With rev-vdW-DF2//r²SCAN+rVV10, we obtain for the removal of one surface atom as GeCl(g) on H-terminated Ge(110) (one H per top Ge atom) with 8.8 H per nm² replaced by Cl (1.36 nm^2 surface supercell) (remark: not checked against measurements; an upper bound) an energy cost of removal at the easiest site found, with any ligands abstracted from the surface of 2.79 eV.